Simulation summary

1. monoclinic AlPO4 (P21): r2SCAN (remark: without LO-TO splitting) ω_max(Γ) 1264 cm⁻¹
2. Ba2ScWO6 (R-3m): HSE06 ion-clamped dielectric constant 5.95, index of refraction 2.44, optical anisotropy Δn 0.092, sub-bandgap reflectance 0.175, electronic polarizability αe 20.5 Å³ per formula unit
3. triclinic Ca2V2O7 (P-1): r2SCAN wavenumber of the highest-lying longitudinal polar phonon 992 cm⁻¹
4. monoclinic Mg2Sn2AsP3 (C2), at a temperature of 600 K: r²SCAN+rVV10 κ_lat (a axis) 7.0 W/mK, lattice contribution to the b-axis thermal conductivity 5.8 W/mK, lattice part of the thermal conductivity along c 6.3 W/mK